When Ba2C2Br in C2/c is calculated with SCAN (remark: doubtful: it includes the strain energy of another functional's geometry), the E_form is -0.96 eV/atom.

We ran DFT-LDA on the (100) surface of Zn4Ga5Al2 in C2/m (10.4 Å film) and found that its near-Fermi-level density of states (DOS, window half-width ≈ 0.2 eV) is 0.334 states/eV per atom.

When the Hg_Ga defect in cubic Ir7Ga in Fm-3m (1 in 4) is calculated with HSE, the ΔE_sub is 2.87 eV.

We ran GGA-PBEsol on the V_Al^0 defect in cubic ordered Zr3In0.5Al0.5 in Pm-3 (32-atom cell, from the pure elements) and found that its formation enthalpy is 3.64 eV.

We ran r²SCAN on triclinic Pb3Sn2HgTe6 in P-1 and found that its near-Fermi-level density of states (DOS, window half-width ≈ 0.4 eV) is 0.272 states/eV per atom.

When a (11-20) slab of rhombohedral Sr2PtAl in R3m (6.5 Å film) is calculated with optB88-vdW, the vacuum work function is 2.97 eV.

When cubic ThIrBi in F-43m is calculated with GGA-PBEsol, the lowest zone-centre optic mode frequency (negative when imaginary) is 96.19 cm⁻¹.

When monoclinic AlGaPSb in Pm is calculated with vdW-DF2, the longitudinal wave velocity of the polycrystalline aggregate is 4.869 km/s, the aggregate shear-wave velocity V_S is 2.911 km/s and the Θ_D (elastic) is 320.2 K.

We ran r2SCAN+rVV10 on the (100) surface of ZrNi2Si2 in I4/mmm (11.2 Å film) and found that its vacuum work function is 4.71 eV.

When the (11-20) surface of IrCo4Ni2 in R3m (3.8 Å film) is calculated with MACE-MPA-0 (machine-learned potential), the γ_surf is 2.41 J/m2.

We ran r2SCAN+rVV10 on the Au_Ir defect (next to 4 In and 8 Ir) in tetragonal ordered Ir3In0.5Al0.5 in P4/mmm (1 in 24) and found that its near-Fermi-level density of states (DOS, window half-width ≈ 0.4 eV) is 0.910 states/eV per atom.

We ran HISS+SOC on a (11-20) slab of trigonal TaNb2VC2 in P3m1 (7.7 Å film) (remark: doubtful: it includes the strain energy of another functional's geometry) and found that its γ_surf is 3.56 J/m2.

When ScPt2In in P4/mmm is calculated with GGA-PBEsol, the near-Fermi-level density of states (DOS, window half-width ≈ 0.2 eV) is 0.432 states/eV per atom, the ⟨v_F⟩ is 5.667 10⁵ m/s, the G_VRH is 49.75 GPa, the E_VRH is 135.2 GPa, the C11 is 194.3 GPa and the C12 is 158.6 GPa.

We ran HSE on monoclinic CaLaAgTe3 in P21/m and found that its theoretical band-gap energy is 1.35 eV.

We ran GGA-PBEsol on the V_Rh^0 defect in tetragonal ScRhGaAl4 in P4/mmm (28-atom cell, from the pure elements) and found that its formation enthalpy is 3.51 eV.

We ran mBEEF on a (110) slab of tetragonal Hf4CoAg in P4/mmm (4.5 Å film) and found that its vacuum work function is 3.82 eV.

When a neutral Bi-on-Sb antisite in K4Ag2SbBi in Amm2 (32-atom cell) is calculated with DD-PBE0, the theoretical largest gap near E_F is 1.680 eV and the theoretical highest occupied to lowest unoccupied eigenvalue gap is 1.680 eV.

We ran HSE06+D3(BJ) on monoclinic TaMoS2Se2 in P2/m and found that its theoretical band-gap energy is 0.00 eV.

We ran HSEsol on the Fe_Pt defect in cubic Laves phase EuPt2 (1 in 16) and found that its DOS spin polarization near E_F is 2.18 %, its total spin magnetic moment of the cell is 60.73 μ_B and its maximum local spin moment is 6.989 μ_B.

When the V_O^0 defect (site 1 of 4) in monoclinic Hf3WO8 in P2 (24-atom cell) is calculated with r²SCAN, the near-Fermi-level density of states (DOS, window half-width ≈ 0.4 eV) is 0.316 states/eV per atom.

We ran HSE on the Cd_Ga defect in tetragonal NbPt9Ga2 in P4/mmm (1 in 4) and found that its near-Fermi-level density of states (DOS, window half-width ≈ 0.4 eV) is 0.380 states/eV per atom.

We ran DFT-LDA on an ultrathin sheet of 4H-lead iodide (4 layers) and found that its ionization potential (IP) is 6.43 eV.

When the V_Sc^0 defect in tetragonal Sc4FeRh3 in I4/mmm (32-atom cell) is calculated with GGA-PBEsol, the near-Fermi-level density of states (DOS, window half-width ≈ 0.4 eV) is 0.679 states/eV per atom, the DOS spin polarization near E_F is -25.35 %, the total spin magnetic moment of the cell is 2.039 μ_B and the maximum local spin moment is 1.453 μ_B.

When a (11-20) slab of trigonal CsTiO6I in P312 (10.4 Å film) is calculated with r²SCAN, the ionization potential (IP) is 7.75 eV.